First-principles data

Q: What does AM05 give for BrCa$_2$Cl$_4$Cs$_4$I$_3$ (space group #38)?
A: The mean electron effective mass is 0.35 m_e.

Q: What does SCAN+rVV10 give for a neutral Te interstitial in Cd7ZnSe5Te3 (space group Pm) (32-atom cell, from the pure elements) (remark: doubtful: it includes the strain energy of another functional's geometry)?
A: The formation energy is 1.74 eV.

Task: estimate the MACE-MPA-0 (machine-learned potential) result for Al$_{10}$Co$_4$IrNi$_3$Pt$_2$ (space group #8).
Answer: shear modulus (Hill average) 64.67 GPa, Young's modulus (Hill average) 174.0 GPa, highest zone-centre vibration of the computed cell 365.8 cm⁻¹, Poisson's ratio (Hill average) 0.346, longitudinal speed of sound in a polycrystal 5.735 km/s and transverse speed of sound in a polycrystal 2.785 km/s

Q: What does r2SCAN meta-GGA give for the (11-20) surface of InAl3PAs3 (space group R3m) (4.1 Å film)?
A: The electron affinity is 3.59 eV.

Q: What does BLYP give for the (110) surface plane of Al$_3$CuRu (space group #107) (4.4 Å film)?
A: The work function is 4.16 eV.

Q: What does r²SCAN+SOC give for Bi$_2$MgSr$_2$ (space group #36)?
A: The hole mass (harmonic mean over directions) is 0.125 m_e.

Task: estimate the GAM result for the (110) surface plane of cubic F$_6$GeK$_2$ (5.8 Å film).
Answer: calculated smallest direct gap 6.544 eV

Q: What does r2SCAN meta-GGA give for Cu$_3$RuZn$_4$ (space group #123)?
A: The density of states within about 0.4 eV of the Fermi level is 0.348 states/eV per atom.

Q: What does r2SCAN meta-GGA give for the (101) surface plane of Ge$_3$MoNb$_4$ (space group #140) (11.3 Å film)?
A: The surface energy is 1.96 J/m2.

Task: estimate the SCAN+rVV10 result for Co$_3$Ni$_5$ (space group #10).
Answer: density of states within about 0.4 eV of the Fermi level 0.891 states/eV per atom, spin polarisation near the Fermi level -69.63 % and largest spin moment on one atom 1.968 μB

Q: What does r2SCAN meta-GGA give for Ba4Au2O (space group I4/mmm)?
A: The volume is 33.5 Å³/atom.

Q: What does GGA-PBEsol give for the (10$\bar{1}$0) surface plane of Pt$_5$W (space group #155) (5.5 Å film)?
A: The work function is 5.19 eV.